compound & system & functional & strain energy Es [meV per atom] & σ (uniaxial, tension positive) [GPa] \\
\hline
γ-Zn3P2O8 & +2% axial strain along [010] at fixed cross-section & PET-OMAD-S (machine-learned potential) & 1.353 & 1.736 \\